First-principles data

PBEsol predicts that BaLi2Se2 in P-3m1, No. 164 has a birefringence (extraordinary less ordinary index) of -0.005. PBEsol predicts that In6Cd4O12Te in I-43m, No. 217 has a birefringence (extraordinary less ordinary index) of 0.000. PBEsol gives half-Heusler BiRhZr a birefringence (extraordinary less ordinary index) of 0.000. PBEsol predicts that TaAu3Te4 in P-43m, No. 215 has a birefringence (extraordinary less ordinary index) of 0.000. PBEsol predicts that SnSi5C6 in P3m1, No. 156 has a birefringence (extraordinary less ordinary index) of 0.087. PBEsol gives Mg2ScAl3O8 in R-3m a birefringence (extraordinary less ordinary index) of 0.082. PBEsol gives SnGe2O6 in P-31m (remark: doubtful: two programs disagree under PBEsol) a birefringence (extraordinary less ordinary index) of -0.045. PBEsol gives ordered KBaAs0.75P0.25 in P-43m, No. 215 a birefringence (extraordinary less ordinary index) of 0.000. PBEsol gives Fr2AsCl5 in I4mm, No. 107 (+1.5% biaxial strain in the (001) plane, other dimensions held) (remark: doubtful: two programs disagree under PBEsol) a birefringence (extraordinary less ordinary index) of -0.125. PBEsol gives ZnSnTeO6 in P312 (remark: doubtful: two programs disagree under PBEsol) a birefringence (extraordinary less ordinary index) of -0.147. r2SCAN gives InNaO2 in P6_3/mmc, No. 194 (on the lattice of NaYO2) (remark: doubtful: two programs disagree under PBEsol) a birefringence (extraordinary less ordinary index) of -0.276. LDA predicts that OsSrCs2O6 in Fm-3m, No. 225 has a birefringence (extraordinary less ordinary index) of 0.000. PBEsol predicts that CuYCl4 in I-4 (remark: doubtful: two programs disagree under PBEsol) has a birefringence (extraordinary less ordinary index) of 0.042. r2SCAN predicts that ordered Sc0.4In0.2Al0.4N in R3m, No. 160 (remark: doubtful: two programs disagree under PBEsol) has a birefringence (extraordinary less ordinary index) of -0.038. r2SCAN predicts that WAlLaO6 in P312, No. 149 (remark: doubtful: two programs disagree under PBEsol) has a birefringence (extraordinary less ordinary index) of -0.039. PBEsol predicts that Ca2ZnWO6 in I4/m (remark: doubtful) has a birefringence (extraordinary less ordinary index) of 0.013. PBEsol predicts that ordered CsCaSb0.5As0.5 in P4mm, No. 99 (remark: doubtful) has a birefringence (extraordinary less ordinary index) of -0.071. r2SCAN predicts that MoO3 in P6_3, No. 173 (remark: doubtful: two programs disagree under PBEsol) has a birefringence (extraordinary less ordinary index) of -0.105. PBEsol predicts that tetragonal BaO2 (remark: doubtful: two programs disagree under PBEsol) has a birefringence (extraordinary less ordinary index) of 0.068. PBEsol predicts that Cs3KAuCl3 in P4/mmm (remark: doubtful: two programs disagree under PBEsol) has a birefringence (extraordinary less ordinary index) of -0.062. LDA gives BaNaSeF in P4/nmm, No. 129 (remark: doubtful) a birefringence (extraordinary less ordinary index) of -0.115. PBEsol gives AlB4N5 in R3m, No. 160 a birefringence (extraordinary less ordinary index) of 0.011. PBEsol predicts that RbNa4CuO2Se in P4/mmm (on the lattice of KNa4CuO2Se) (remark: doubtful: two programs disagree under PBEsol) has a birefringence (extraordinary less ordinary index) of 0.038. PBEsol predicts that ordered Sn0.5Si0.5S2 in I-4, No. 82 has a birefringence (extraordinary less ordinary index) of 0.078. r2SCAN gives In2Ca3O6 in I4/mmm, No. 139 (remark: doubtful: two programs disagree under PBEsol) a birefringence (extraordinary less ordinary index) of -0.049. LDA gives AuScBa2O6 in Fm-3m, No. 225 a birefringence (extraordinary less ordinary index) of 0.000. LDA gives Ra2NaO6Cl in Fm-3m, No. 225 a birefringence (extraordinary less ordinary index) of 0.000. r2SCAN predicts that Li7O2I3 in I4/mmm, No. 139 (remark: doubtful) has a birefringence (extraordinary less ordinary index) of -0.025. r2SCAN predicts that HfRbCsBr6 in I-4, No. 82 has a birefringence (extraordinary less ordinary index) of 0.000. PBEsol gives Ba2MgCl6 in P-62m (remark: doubtful: two programs disagree under PBEsol) a birefringence (extraordinary less ordinary index) of -0.035. r2SCAN predicts that Sn2HfO6 in P-31m, No. 162 (remark: doubtful: two programs disagree under PBEsol) has a birefringence (extraordinary less ordinary index) of -0.069. PBEsol gives Ti2BiKO6 in P4mm, No. 99 (remark: doubtful: two programs disagree under PBEsol) a birefringence (extraordinary less ordinary index) of -0.094.